Calculated properties

[r²SCAN] RhRuNbSc [F4̄3m], neutral niobium-on-rhodium antisite (Nb_Rh), 32-atom cell: DOS near EF (about ±0.4 eV) = 0.659 states/eV per atom